When a complex of a Ga atom occupying a Mg lattice site and a Li atom occupying a Mg lattice site (Ga_Mg–Li_Mg) in rock-salt magnesium oxide (minimum-energy configuration at every charge state) is calculated with DFT-HSE06 (remark: not checked against measurements), the minimum principal component of the elastic dipole tensor for q = 0 (positive = expansive) is -2.7 eV, the P2 (q = 0), elastic dipole tensor eigenvalue with P1 ≤ P2 ≤ P3 (positive for expansion) is -1.9 eV and the P1 in the 0 charge state (elastic dipole principal values ordered P1 ≥ P2 ≥ P3, positive for dilatation of the crystal) is -1.8 eV.
We ran DFT-r2SCAN on an O atom (bonded to 3 Ga; 2.34 Å from the defect) at an O vacancy (charge +2; the missing O was bonded to 3 Ga; nearest metals Ga at 2.2 Å, Ga at 2.4 Å, Ga at 2.5 Å, Ga at 2.5 Å and Ga at 2.8 Å) in gallium zinc oxide (amorphous, 5 Ga per 1 Zn) (remark: such values missed their lab check; a learned potential made the glass; includes a lasting rearrangement of the glass) and found that its ¹⁷O quadrupolar coupling constant C_Q is 6.48 MHz and its quadrupolar asymmetry is 0.25.
When 6.25 cat.% Al-doped monoclinic (P21/c) ZrO₂ with charge-compensating vacancies on 1.56% of the oxygen sites and the dopants filling consecutive cation planes perpendicular to the c axis of the polar phase (unstrained Zr₃₀Al₂O₆₃ supercell) is calculated with DFT (LDA) (remark: not checked against measurements), the energy relative to the polar orthorhombic Pca2_1 phase is -29.2 meV per formula unit.
When a Re atom occupying a Cd lattice site (Re_Cd) in zinc-blende cadmium telluride (under the most favourable growth conditions for the dopant, Δμ_Re = 0 eV and Δμ_Cd = -0.79 eV relative to the elemental phases) is calculated with r2SCAN+rVV10 with HSE06 band edges + a polaron self-interaction correction (remark: not checked against measurements), the formation energy at the VBM for charge state 0 is 3.99 eV.
We ran DFT-PBEsol on antipolar orthorhombic (Pbca) HfO2 with La on 12.5% of the cation sites and compensating vacancies on 3.12% of the O sites (clamped to the polar phase's (001) plane at +2% biaxial strain, in its own lowest orientation, one quasi-random Hf28La4O62 cell) (remark: not checked against measurements) and found that its short lattice constant of the pseudocubic cell is 4.996 Å, its intermediate pseudocubic lattice parameter is 5.193 Å and its longest pseudocubic axis is 5.366 Å.
When an O atom (bonded to 2 Hf at 2.06 to 2.15 Å and 1 Zr at 2.11 Å; 2.8 Å from the defect's centre; 2.0 Å into the orthorhombic Hf0.5Zr0.5O2 from the interface) at an O vacancy with added 2 F (charge +1; spin moment 1 μB; at the interface) in a stack of orthorhombic Hf0.5Zr0.5O2(100) on amorphous SiO2 is calculated with r2SCAN ΔSCF on HSE06 geometries (remark: atoms' shifts narrowly missed their lab check; one small model of the interface; the alloy is an ordered stand-in; the mean of any spin-split line), the ΔEB(O 1s) relative to the same atom in the defect-free system is 0.19 eV.
We ran r2SCAN+rVV10 on Se on S's site beside a vacancy of S in the same plane in free-standing monolayer 2H-MoS2 (remark: such values missed their lab check) and found that its trap level Et − Ev (0/-) is 1.54 eV, its trap depth Ec − Et (0/-) is 0.22 eV and its (0/-1) transition level referenced to vacuum is -4.62 eV.
We ran HSE06 on r2SCAN geometries on Be_i at a pure-edge threading dislocation with b = 1/3⟨11-20⟩ in aluminum nitride (AlN) (P6₃mc) (Burgers vector 1/3⟨11-20⟩, line along [0001], glide plane (1-100), core structure: 4 ring, one defect per 10.0 Å of line) (remark: the same calculation in r2SCAN missed its lab check in Si; the clean core has a lower form, which was corrected for) and found that its Eb to the dislocation (Eb > 0 attractive), EF − E_VBM = 0.5 eV is 2.47 eV and its Eb to the dislocation (Eb > 0 attractive), EF − E_VBM = 3.72 eV is 6.33 eV.
We ran RPBE on r2SCAN geometries on the recoil ejection of SiH2 from the surface of Si(110), with one H on each top Si atom, then modified (added H: 1.6 per nm²) (kick along the outward normal to the group SiH2 as a whole, which has 2 Si-Si bonds to the surface and whose Si lies 1.30 Å below the highest atom, 1.25 nm² cell at 0 K) (remark: the same calculation in r2SCAN missed its lab check on differences between elements' cohesive energies) and found that its unrelaxed removal energy of neutral SiH₂ (all atoms fixed) is 4.66 eV.
We ran DFT-HSE06 on O on N's site next to a vacancy of Ga in wurtzite GaN (P63mc) (net spin 2 μB at charge 0 and 1 μB at charge -1) (remark: the spin is unsure) and found that its trap level Et − Ev (0/-) is 1.43 eV and its trap depth Ec − Et (0/-) is 1.78 eV.
We ran DFT-HSE06 on interstitial C near the interface of SiO2 on 4H-SiC(1-100) (1.1 Å into the amorphous SiO2 from interface 1, bonded to 1 C + 1 O at charge +2, bonded to 1 O + 2 Si at charge -2) (remark: one site in one model; includes a wider rearrangement of the stack; its rebonding leaves an atom further out short of a bond; the defect moves or rebonds away from this site; its depth differs with its charge; this method missed its lab check) and found that its U_eff = E(q+1) + E(q−1) − 2E(q) at q = +1 is 0.66 eV and its U_eff = E(q+1) + E(q−1) − 2E(q) at q = 0 is 0.93 eV.
When a complex of a Be atom occupying a Si lattice site and a Be atom occupying a Si lattice site (Be_Si–Be_Si) in 4H-silicon carbide (P6₃mc) (4H polytype, charge -1, spin 1/2, on the hexagonal site of Si and the hexagonal site of Si, about C1 symmetry, nucleus: C with 4 Si at 1.88 to 1.93 Å, 2.96 Å from the atom with the most spin) is calculated with DFT-HSE06, the A_iso(¹³C) is 12.8 MHz, the dipolar part of the ¹³C hyperfine interaction, (A∥ − A_iso)/2 is 7.09 MHz, the Voronoi spin population of the atom is 0.064 electrons, the s-projected spin magnetization within the atom's PAW sphere is 0.003 electrons and the integrated p spin density inside the atomic PAW sphere is 0.039 electrons.